Calculated properties

ordered Ta0.75Nb0.25P in C2, #5 by PET-OMAD-S (machine-learned potential) → B_0 196 GPa
ordered Sn0.5Si0.5C in I-42d, #122 by PET-OMat-S (machine-learned potential) → B_0 161 GPa
ordered Cd0.4Zn0.6S0.6Te0.4 in R3m, #160 by Stillinger-Weber (force field) → B_0 80 GPa
Ge2NiPd in Pmn21, #31 by PET-OMat-S (machine-learned potential) → B_0 122 GPa